Simulation summary

| Formula | Symmetry | Case | Method | Remark | Result |
|---|---|---|---|---|---|
| CSe2 | Pnma | - | r2SCAN+rVV10 | - | hole mass (harmonic mean over directions) 1.597 m_e |
| triclinic Re2Sc2BC2 | P1 | - | r2SCAN+SOC | doubtful: it includes the strain energy of another functional's geometry | formation energy -0.48 eV/atom |
| tetragonal PbCd8 | I4/mmm | - | SevenNet-l3i5 (machine-learned potential) | - | elastic constant C11 30.85 GPa; elastic constant C12 48.07 GPa; elastic constant C13 34.03 GPa; elastic constant C33 43.19 GPa; elastic constant C44 -5.08 GPa |
| hexagonal VLuN2 | P63/mmc | - | SCAN+rVV10 | doubtful: the gap is so narrow that the bands may be crossed or inverted | calculated band gap 0.03 eV |
| tetragonal BaLi2SiSe4 | I-42m | - | PBEsol+D3 | - | formation energy -1.32 eV/atom |
| orthorhombic Pt6MnZn5 | Immm | - | SevenNet-0 (machine-learned potential) | not the ground state | lowest optical phonon at the zone centre (negative if imaginary) 53.94 cm⁻¹ |
| Ta2MoO8 | Cmm2 | - | PBE0@PBE | - | calculated band gap 3.63 eV |
| NaCdCl3 | R-3 | - | GGA-PBEsol | doubtful | hole mass (harmonic mean over directions) 2.039 m_e |
| cubic perovskite CsCdF3 | Pm-3m | - | HSE | - | electron effective mass 0.42 m_e |
| cubic NiTi4InSe8 | F-43m | on the lattice of InCr4NiSe8 | vdW-DF2 | - | density of states within about 0.4 eV of the Fermi level 0.712 states/eV per atom; spin polarisation near the Fermi level 54.79 %; largest spin moment on one atom 0.638 μB |
| tetragonal Ni3Cu3Fe | I4mm | - | r²SCAN | without LO-TO splitting | highest zone-center phonon 282 cm-1 |
| monoclinic InB3NP3 | Pm | at 3 GPa | PET-OMat-S (machine-learned potential) | - | volume 13.2 Å³/atom |
| MnRh2Ga | Fm-3m | spins parallel | r²SCAN | - | volume 13.7 Å³/atom |
| hexagonal FeTiSb | P63mc | - | SevenNet-0 (machine-learned potential) | doubtful: it relaxed to a cell whose proportions differ from the given one's by over 8% | volume 16.7 Å³/atom |
| Mn2Co3NiAu2N | Fmm2 | -2.25% biaxial strain in the (001) plane, other dimensions held | HSE | - | density of states within about 0.2 eV of the Fermi level 0.321 states/eV per atom; spin polarisation near the Fermi level -41.46 %; largest spin moment on one atom 3.583 μB |
| trigonal CoMgK2H6 | P-3m1 | at 10 GPa | HSE | - | calculated band gap 0.00 eV |